DFT results

Ga6PAs2Sb3 (P3m1), neutral Sb-on-P antisite, 48-atom cell, from the pure elements
functional: DFT-PBEsol
defect formation energy: 0.3 eV

Sr₃Cd₂P₄ (C2/m)
functional: DFT-PBEsol
lowest optical phonon at the zone centre (negative if imaginary): 79.06 cm⁻¹

TaSiP, (100) film, about 8 Å thick (on the ordered crystal's own axes)
functional: DFT-PBEsol
computed band gap: 0.0 eV

Ga3Se2S (P3m1), P substituting for Se (site 4 of 4), 1 in 12
functional: rVV10
substitution energy: 1.3 eV

Nb₂Co, (101) thin film, thickness ≈ 10 Å, Ni substituted for the outermost Co
functional: DFT-r2SCAN
work function: 4.1 eV

BaSr₂Te₂S (C2/c)
functional: HSE12s
hole mass (harmonic mean over directions): 0.427 m_e
shear modulus (Hill average): 22.89 GPa
Young's modulus (Hill average): 56.88 GPa
highest zone-centre vibration of the computed cell: 211.3 cm⁻¹
energy of mixing from BaSr2S3 and BaSr2Te3 in the C2/c structure: 45.03 meV/atom
Poisson's ratio (Hill average): 0.243

Zr₄RhGe (I422)
functional: SevenNet-0 (machine-learned potential)
energy of formation: -0.6 eV per atom

Mg₂Ga₂Al₃ (C2/m)
functional: r2SCAN+D4
remark: doubtful: it includes the strain energy of another functional's geometry
energy of formation: -0.1 eV per atom

(10-10)-oriented CoNi₃ surface (R-3m), 4.2 Å thick layer
functional: MEAM (force field)
surface energy: 1.9 J/m²

(11-20)-oriented Al₄P₂AsSb surface (P3m1), 4.0 Å thick layer
functional: DFT-PBEsol
electron affinity: 3.8 eV

GaAl4P4As (Cm), (010) surface, 3.9 Å film
functional: LAK
computed smallest direct gap: 2.802 eV

Ir2Si (Pnma), (100) surface, 7.9 Å film
functional: HSEsol
computed band gap: 0.0 eV